O3/Ru(10-15) by rev-vdW-DF2 (remark: some starts fell apart, so it may be short-lived) => shortest bond from adsorbate O to surface Ru 1.91 Å, O-O bond length within the adsorbate 1.42 Å